DFT results

crystal	system	functional	remark	mean nearest-neighbour distance of chlorine [Å]	minimum nearest-neighbour distance of Cl [Å]	length of the longest bond between chlorine and its nearest neighbours [Å]	displacement of the Cl atom from its ideal lattice site [Å]	⟨d_NN⟩ of the replaced atom in the pure host [Å]
wurtzite CdS (P63mc) with Cl on 6.25% of the S sites (1.2×10²¹ cm⁻³)	periodic array of neutral dopants, at the undoped r2SCAN+rVV10 lattice, site symmetry 3m	r2SCAN	not checked against measurements	2.718	2.709	2.745	0.04	2.534